DFT results

Formula & Space group & Case & Theory & Remark & Result \\
\hline
O6 Pb2 Sn1 Ti1 & Amm2 & - & PBEsol+U & doubtful & hole conductivity effective mass (directional harmonic mean) 0.690 mₑ \\
Sr2CaHf2O7 & I4mm & on the lattice of Sr2CaTi2O7 & DFT (PBE) & - & hole conductivity effective mass (directional harmonic mean) 1.305 mₑ \\
Br4 Cd1 Hg1 & - & sheet, uniaxially strained in-plane by +1.6%, normal to a shortest lattice vector & DFT (PBE) & doubtful & hole conductivity effective mass (directional harmonic mean) 1.042 mₑ \\
Ag1 Ba2 In1 O4 & P4/mmm & - & DFT (PBE) & doubtful & hole conductivity effective mass (directional harmonic mean) 0.651 mₑ; G_VRH 17.29 GPa; E_VRH 48.28 GPa; polycrystalline Poisson's ratio ν (Hill average) 0.396 \\